DFT results

According to r²SCAN+rVV10, Hf on Sb's site in rhombohedral Sb2Te3 (R-3m) has a d_min(Hf–Te), q = +1 of 2.91 Å and a magnitude of the Hf displacement from its lattice site for defect charge +1 of 0.19 Å.

At the HSE06 level, Hf on Ge's site in α-GeTe (R3m) shows a d_min(Hf–Te), q = +2 of 2.90 Å and a magnitude of the Hf displacement from its lattice site for defect charge +2 of 0.43 Å.